Calculated properties

With HSE06, we obtain for V_N defect in the interface region of SiO2 on GaN(1-100) (distance from interface 2 into GaN = 1.8 Å, 4 bonds to Ga) (remark: one site in one model; one charge is only metastable; the defect moves or rebonds away from this site; this method missed its lab check) a transition level above valence band of GaN (+1/0) of 4.16 eV, a transition level below conduction band of GaN (+1/0) of -0.95 eV, a transition level above valence band of amorphous SiO2 (+1/0) of 5.43 eV, a transition level below conduction band of amorphous SiO2 (+1/0) of 2.04 eV, a transition level above valence band of GaN (+1/-1) of 3.65 eV and a transition level below conduction band of GaN (+1/-1) of -0.44 eV. With HSE06, we obtain for V_O defect in the interface region of Al2O3 on GaN(0001) (2.9 Å into amorphous Al2O3 from interface 2 (N face, (000-1), of GaN), site bonded to 3 Al) (remark: one site in one model; a metastable level; includes a wider rearrangement of the stack; a lower structure may be missing; this method missed its lab check) a transition level above valence band of GaN (+2/+1) of 2.02 eV, a transition level below conduction band of GaN (+2/+1) of 1.19 eV, a transition level above valence band of amorphous Al2O3 (+2/+1) of 3.15 eV and a transition level below conduction band of amorphous Al2O3 (+2/+1) of 2.28 eV.